Calculated properties

With r2SCAN+rVV10, we obtain for the etch step *Hf + *OH + HF(g) → *Hf-F + H2O(g) (HF turning OH into H2O) on hydroxylated monoclinic HfO<sub>2</sub>(-111) with 2.3 terminal OH, 2.3 bridging OH and 2.3 H<sub>2</sub>O per nm² (A = 1.31 nm² per surface cell) a Hf-F separation at the saddle point (bond formed in the reaction) of 3.04 Å, an O-H separation at the saddle point (bond formed in the reaction) of 1.37 Å, an interatomic F-H distance in the activated complex (bond cleaved by the reaction) of 1.03 Å, an interatomic O-Hf distance in the activated complex (bond cleaved by the reaction) of 2.15 Å and a lower bound on the imaginary frequency of the first-order saddle point of 57 cm-1.